First-principles data

formula & symmetry & system & functional & near-Fermi-level density of states (DOS, window half-width ≈ 0.4 eV) [states/eV per atom] \\
\hline
Pd$_{2}$InGa & P6$_{3}$/mmc, No. 194 & Sn$_{In}$ center, 1 in 8 & r2SCAN+D3(BJ)-ATM & 0.268 \\
Ti$_{5}$Mo$_{3}$C$_{2}$N$_{2}$ & C2, No. 5 & P$_{C}$ center (next to 3 Mo and 3 Ti), 1 in 6 & LDA & 0.670 \\